DFT results

Crystal  System  Method  Remark  Silicon 2p3/2 binding energy minus that of silicon bonded to 2 nitrogen and 2 carbon atoms in gaseous SiMe2(NMe2)2 [eV]  Initial-state part of the Si 2p3/2 shift (relative to Si bonded to 2 N and 2 C in gaseous SiMe2(NMe2)2) [eV]  Final-state (screening) part of the Si 2p3/2 shift (relative to Si bonded to 2 N and 2 C in gaseous SiMe2(NMe2)2) [eV]
(101) face of alpha-cristobalite SiO2 carrying 4.9 hydroxyls per square nanometre as single silanols  Si atom (in C4H11NSi; bonded to N and 2 C, and to O of the surface) of the adsorbed product of the step O-SiMe2(NMe2)* + H → O-SiMe(NMe2)(CH2)* + H2 (earlier: SiMe2(NMe2)2 binds at O-H and loses NMe2 as HNMe2), areal coverage of 0.61 per square nanometer  r²SCAN ΔSCF on r²SCAN+rVV10 geometries  not checked against measurements; the product may have lower forms  1.18  1.58  -0.40